When Pd2O3 (space group #64) is calculated with r²SCAN, the net magnetic moment μ is 0.00 μB per atom.